With GGA-PBEsol, we obtain for RhPt5 (space group Cmmm) (keeping the RhRu5 lattice) an average DOS within approximately ±0.2 eV of the Fermi level of 1.566 states/eV per atom, a G_Hill of 137.2 GPa, a Young's modulus (Voigt–Reuss–Hill average) of 375.3 GPa, a Poisson's ratio from the Hill-averaged bulk and shear moduli of 0.368, a longitudinal sound speed in the polycrystalline material of 5.424 km/s and a shear sound speed (polycrystalline) of 2.481 km/s.

Calculations on Ge3Si4C3 (space group Cm) ((100)-plane biaxial strain: +0.5%) with r2SCAN-L yield an average DOS within approximately ±0.2 eV of the Fermi level of 0.086 states/eV per atom.

With HSE, we obtain for UPt2P2 (space group P4/nmm) an average DOS within approximately ±0.2 eV of the Fermi level of 0.380 states/eV per atom, a spin polarization near EF of 38.07 % and a largest on-site spin moment of 2.150 μB.

With DFT-LDA, we obtain for Al5Sc3 (space group Cmmm) (keeping the Mg5Sc3 lattice) an average DOS within approximately ±0.2 eV of the Fermi level of 0.686 states/eV per atom.

Calculations on Li8Ge (space group I4/mmm) with r2SCAN+rVV10 yield an average DOS within approximately ±0.2 eV of the Fermi level of 0.290 states/eV per atom.

With r2SCAN+D3(BJ), we obtain for copper gallium ditelluride (CuGaTe2) (space group Pm) an average DOS within approximately ±0.2 eV of the Fermi level of 0.022 states/eV per atom.

Calculations on HfVAg (space group P4/nmm) with r2SCAN-L yield an average DOS within approximately ±0.2 eV of the Fermi level of 1.006 states/eV per atom.

Calculations on VMo5 (space group Cmmm) with WC yield an average DOS within approximately ±0.2 eV of the Fermi level of 0.549 states/eV per atom.